compound, space group, system, theory, result
Ta2Cr3Pd7, P-3m1, -, DFT (r2SCAN), calculated bandgap 0.00 eV
Nb₄TiTe₈, "P6₃/mmc, hexagonal", "double counting: fixed, bands: r2scan, kelvin: 600", "r²SCAN+DMFT at 600 K with a fixed double counting, paramagnetic", calculated paramagnetic-phase band gap from dynamical mean-field theory 0.0 eV; largest screened local moment along one axis from paramagnetic DMFT 0.69 Bohr magnetons; largest DMFT instantaneous local moment m_inst along the spin quantisation axis 1.74 Bohr magnetons
NbTaZr₄N₆, "Pm, monoclinic", -, DFT (r2SCAN), total magnetic moment per atom 0.00 μB per atom
ZnBaSb₂O₅, "P1̄, triclinic", -, "the learned potential PET-MAD, at its own relaxed structure and not DFT's", "volume V after geometry optimisation with a machine-learned force field 19.35 Å³/atom; MLIP formation energy (MLIP-relaxed structures) -1.847 eV per atom; ML-potential decomposition energy (negative if stable, all structures relaxed with the same potential) 59 meV atom⁻¹"